Computed values

Compound; Case; Theory; Remark; r(Ge–H) (newly formed bond, product) [Å]
Ge(111), with one H on each top Ge atom; "etch step (*Ge)Ge(OH)3 + HF(g) → *GeH + GeF(OH)3(g) (HF breaking the last Ge-Ge back bond; once the site has reacted with 2 H2O), 1.25 nm² cell"; r2SCAN+rVV10; may include the relief of strain in an etched pit; 1.53